Q: What does optB88-vdW//rev-vdW-DF2 give for the reaction CH2CHC* → CHCHC* + H* on Al/Cu-terminated θ-CuAl2(101) (remark: the same calculation in rev-vdW-DF2 missed its lab check; the surface itself rearranges)?
A: The activation energy from the adsorbed reactant is 1.21 eV.